Calculated properties

In experiments on the (111) surface of W (Im-3m), the work function is 4.38 eV (single crystal, (111) face, from Richardson plot, thermionic emission). The (111) facet of tungsten (W) (21.1 Å thick) was studied in AM05, where its work function Φ equals 4.15 eV.
A neutral Se vacancy (next to 3 Ge and 3 Sb) in a sheet of Ge2Sb2Se5 (36-atom cell) was studied in rev-vdW-DF2 (remark: doubtful), where its work function Φ equals 4.47 eV.